Ge2 S3 Te1 (space group C2, #5), -1% axial strain in the [010] direction | HSEsol | theoretical minimum direct band gap: 2.641 eV | median ħω of optical transitions: 5.957 eV
As1 Sb1 Sc2 (space group P4/mmm, #123), ordered P2/m structure with 67% unlike-atom pairs | HSE06 | near-Fermi-level density of states (DOS, window half-width ≈ 0.4 eV): 0.102 states/eV per atom